First-principles data

AlGaNP (space group Pc) (2 + 2 superlattice) was studied in PET-MAD-S 1.6 (machine-learned potential), where its formation enthalpy equals -0.56 eV/atom.
orthorhombic ordered Al₀.₅Ga₀.₅Sb (space group C222) was studied in PET-OMat-S (machine-learned potential), where its formation enthalpy equals 0.05 eV/atom.